DFT results

When the F interstitial in PtAl2 (platinum dialuminide) (Fm-3m, #225) (p(HF) = p(H2) = 1 bar, assuming no compound formation) is calculated with PBEsol on rescaled r2SCAN geometries (remark: not checked against measurements; the lowest interstitial has a host atom off its site, which may take a high barrier to reach; in the undisturbed crystal it would dissolve less, bind to vacancies more strongly and perhaps move faster), the log₁₀ ceq (dissolved F atoms per host atom, T = 100 °C) is -10.8, the log₁₀ ceq (dissolved F atoms per host atom, T = 400 °C) is -7.5 and the log₁₀ ceq (dissolved F atoms per host atom, T = 800 °C) is -5.9.